When HgIn2S4 [Fd-3m] is calculated with r²SCAN, the density is 5.67 g/cc, the E<sub>hull</sub> (compound itself excluded from the hull) is -27 meV per atom and the energy of cohesion is 3.07 eV per atom. Experiment gives it a density of 5.815 g/cm³ (spinel, X-ray density).

When Mg2IrIn [P63/mmc] is calculated with r²SCAN, the density is 7.70 g/cc, the energy of cohesion is 3.61 eV per atom and the density of states at the Fermi energy is 0.448 per eV per atom.

We ran r²SCAN on LaSnSbO6 [P312] and found that its density is 6.13 g/cc, its E<sub>hull</sub> (compound itself excluded from the hull) is -8 meV per atom and its energy of cohesion is 5.33 eV per atom.

We ran r2SCAN+rVV10 on K2ZnSe2 [Ibam] and found that its density is 3.49 g/cc, its E<sub>hull</sub> (compound itself excluded from the hull) is -46 meV per atom and its energy of cohesion is 3.01 eV per atom.

We ran r²SCAN on CaCdW<sub>2</sub>O<sub>8</sub> [I-4] and found that its density is 7.05 g/cc, its E<sub>hull</sub> (compound itself excluded from the hull) is 15 meV per atom and its energy of cohesion is 5.95 eV per atom.

When BiGaO3 [Pcca] is calculated with r2SCAN+rVV10, the density is 7.93 g/cc, the E<sub>hull</sub> (compound itself excluded from the hull) is 16 meV per atom and the energy of cohesion is 4.57 eV per atom.

When Mn<sub>5</sub>C<sub>2</sub> [C2/c] (spin-paired calculation) is calculated with r²SCAN, the density is 8.07 g/cc, the energy of cohesion is 4.23 eV per atom and the density of states at the Fermi energy is 0.981 per eV per atom. In experiments on Mn5C2 (C2/c), the density is 7.36 g/cm³ (X-ray).

We ran r²SCAN on LuYO<sub>2</sub>(O<sub>2</sub>) [Cm] and found that its density is 7.26 g/cc, its E<sub>hull</sub> (compound itself excluded from the hull) is 17 meV per atom and its energy of cohesion is 6.51 eV per atom.

We ran r²SCAN on Li3MoO4 [Pmmn] and found that its density is 3.69 g/cc, its E<sub>hull</sub> (compound itself excluded from the hull) is 26 meV per atom, its energy of cohesion is 4.96 eV per atom and its density of states at the Fermi energy is 0.11 per eV per atom.

When dolomite CaMg(CO<sub>3</sub>)<sub>2</sub> is calculated with r²SCAN, the density is 2.89 g/cc, the E<sub>hull</sub> (compound itself excluded from the hull) is -6 meV per atom and the energy of cohesion is 5.92 eV per atom. Measurements on it find a density of 2.85 g/cm³ (dolomite, 298 K).

We ran r²SCAN on MgZrF<sub>6</sub> [Fm-3m] and found that its density is 3.01 g/cc, its E<sub>hull</sub> (compound itself excluded from the hull) is -2 meV per atom and its energy of cohesion is 5.54 eV per atom.

We ran r²SCAN on BaSiO<sub>3</sub> [P2<sub>1</sub>2<sub>1</sub>2<sub>1</sub>] and found that its density is 4.41 g/cc, its E<sub>hull</sub> (compound itself excluded from the hull) is 15 meV per atom and its energy of cohesion is 6.27 eV per atom. Experiment gives it a density of 4.399 g/cm³ (orthorhombic, 298 K).

When Sr<sub>4</sub>Se<sub>3</sub> [R-3m] is calculated with r²SCAN, the density is 4.00 g/cc, the E<sub>hull</sub> (compound itself excluded from the hull) is 43 meV per atom, the energy of cohesion is 4.10 eV per atom and the density of states at the Fermi energy is 0.19 per eV per atom.

We ran r²SCAN on RaP8 [P-1] and found that its density is 3.76 g/cc, its E<sub>hull</sub> (compound itself excluded from the hull) is 12 meV per atom and its energy of cohesion is 3.55 eV per atom.

We ran r²SCAN on WPd<sub>12</sub> [Im-3] and found that its density is 12.04 g/cc, its E<sub>hull</sub> (compound itself excluded from the hull) is 69 meV per atom, its energy of cohesion is 4.40 eV per atom and its density of states at the Fermi energy is 0.76 per eV per atom.

When C15 RbBi<sub>2</sub> is calculated with r2SCAN+rVV10, the density is 7.67 g/cc, the E<sub>hull</sub> (compound itself excluded from the hull) is -54 meV per atom, the energy of cohesion is 2.35 eV per atom and the density of states at the Fermi energy is 0.40 per eV per atom.

We ran r²SCAN on Sc<sub>2</sub>HfSe<sub>4</sub> [Cmmm] and found that its density is 6.17 g/cc, its E<sub>hull</sub> (compound itself excluded from the hull) is 21 meV per atom, its energy of cohesion is 5.28 eV per atom and its density of states at the Fermi energy is 0.47 per eV per atom.

When Cu3TaTe2Se2 [Cmm2] is calculated with r²SCAN, the density is 6.62 g/cc, the E<sub>hull</sub> (compound itself excluded from the hull) is 2 meV per atom and the energy of cohesion is 4.11 eV per atom.

When BiSbTe<sub>2</sub>S [R3m] is calculated with rev-vdW-DF2, the density is 6.65 g/cc and the E<sub>hull</sub> (compound itself excluded from the hull) is 3 meV per atom.

When calcite-type GaBO<sub>3</sub> [R-3c] is calculated with r²SCAN, the density is 4.98 g/cc, the E<sub>hull</sub> (compound itself excluded from the hull) is -28 meV per atom and the energy of cohesion is 5.85 eV per atom.

We ran r²SCAN on HfVGe [I4/mmm] and found that its density is 10.06 g/cc, its E<sub>hull</sub> (compound itself excluded from the hull) is -71 meV per atom, its energy of cohesion is 5.66 eV per atom and its density of states at the Fermi energy is 0.33 per eV per atom.

When Lu2O2S [P-3m1] is calculated with r²SCAN, the density is 8.87 g/cc, the E<sub>hull</sub> (compound itself excluded from the hull) is -96 meV per atom and the energy of cohesion is 6.87 eV per atom. Measurements on it find a density of 8.9 g/cm³.

When RePd<sub>3</sub> [C2/m] is calculated with r2SCAN+rVV10, the density is 14.40 g/cc, the E<sub>hull</sub> (compound itself excluded from the hull) is 46 meV per atom, the energy of cohesion is 5.31 eV per atom and the density of states at the Fermi energy is 0.86 per eV per atom.

We ran r²SCAN on YAl<sub>3</sub>Ge<sub>3</sub> [Cmc2<sub>1</sub>] and found that its density is 4.25 g/cc, its E<sub>hull</sub> (compound itself excluded from the hull) is -5 meV per atom, its energy of cohesion is 4.14 eV per atom and its density of states at the Fermi energy is 0.12 per eV per atom.

When Sr<sub>3</sub>FeWO<sub>7</sub> [I4mm] is calculated with r2SCAN+U, the density is 6.27 g/cc and the E<sub>hull</sub> (compound itself excluded from the hull) is 62 meV per atom.

When Na2ZnGe [Cmcm] is calculated with r2SCAN+rVV10, the density is 3.40 g/cc, the E<sub>hull</sub> (compound itself excluded from the hull) is -39 meV per atom, the energy of cohesion is 2.20 eV per atom and the density of states at the Fermi energy is 0.07 per eV per atom.

We ran r²SCAN on LaThPb6 [P4/mmm] and found that its density is 11.23 g/cc, its E<sub>hull</sub> (compound itself excluded from the hull) is 0 meV per atom, its energy of cohesion is 3.78 eV per atom and its density of states at the Fermi energy is 0.60 per eV per atom.

When β-LaSc3(BO3)4 [R32] is calculated with r2SCAN+U, the density is 3.80 g/cc and the E<sub>hull</sub> (compound itself excluded from the hull) is -6 meV per atom. When LaSc3(BO3)4 (monoclinic, C2/c) is measured, the density is 3.8 g/cm³ (single crystal, undoped).

We ran r²SCAN on Sc7Co2Te2 [Imm2] and found that its density is 4.87 g/cc, its E<sub>hull</sub> (compound itself excluded from the hull) is 32 meV per atom, its energy of cohesion is 4.42 eV per atom and its density of states at the Fermi energy is 0.66 per eV per atom.

When ZrW7 [Im-3m] is calculated with r²SCAN, the density is 17.44 g/cc, the E<sub>hull</sub> (compound itself excluded from the hull) is 99 meV per atom, the energy of cohesion is 7.63 eV per atom and the density of states at the Fermi energy is 0.36 per eV per atom.

When zircon-type ZrSiO<sub>4</sub> is calculated with r²SCAN, the density is 4.63 g/cc, the E<sub>hull</sub> (compound itself excluded from the hull) is -40 meV per atom and the energy of cohesion is 7.04 eV per atom. Experiment gives ZrSiO4 (I41/amd) a density of 4.7 g/cm³ (zircon, mineral).

When Zr3GaN [Cmcm] is calculated with r²SCAN, the density is 6.92 g/cc, the E<sub>hull</sub> (compound itself excluded from the hull) is -61 meV per atom, the energy of cohesion is 6.12 eV per atom and the density of states at the Fermi energy is 0.52 per eV per atom.